DFT results

[PBEsol ΔSCF on r²SCAN+rVV10 geometries] (2×2)-O/Ru(0001) (0.25 ML, hcp hollow), surface Ru atom (bonded to 9 Ru, and to C of the adsorbate; 1.2 Å below the adsorbate-free surface's top heavy atom; one of 2 alike) beside intact adsorbed NiCp2, coverage = 0.99/nm2 (remark: its lab check passed, but had no case like this; partly dissociated, with a bond stretched by over 18%): Ru 3d5/2 binding energy (referenced to the Fermi level, calibrated to one measured line) = 279.61 eV, ΔEB(Ru 3d5/2) relative to the substrate line = -0.38 eV